First-principles data

non-crystalline Ga-Zn oxide of metal composition Ga:Zn = 1:1, O atom (bonded to 1 Ga and 2 Zn; 3.05 Å from the defect) at interstitial H (charge -1; as a hydroxyl; nearest metals Zn at 2.4 Å, Zn at 2.5 Å, Ga at 2.6 Å, Zn at 2.7 Å and Ga at 2.9 Å) by DFT-r2SCAN (remark: not checked against measurements; a learned potential made the glass; metals trap two of the electrons; without the cell's charged background, about 0.2 eV higher per unit of positive charge; with the core hole its sign may differ) => O 1s binding energy shift without final-state effects, relative to the O average in the defect-free film -0.19 eV, initial-state O 1s core-level binding energy shift relative to the same atom in the defect-free structure 0.10 eV
amorphous mixed oxide of indium, gallium and zinc in the atomic proportions 3:1:1, O atom (bonded to 3 In; 3.46 Å from the defect) at an O vacancy (charge +2; the missing O was bonded to 3 In and 1 Zn; nearest metals In at 2.5 Å, In at 2.6 Å, Zn at 2.7 Å, In at 2.9 Å and In at 3.4 Å) by HSE06 on r2SCAN geometries (remark: such values missed their lab check; a learned potential made the glass) => ¹⁷O QCC (C_Q) 6.55 MHz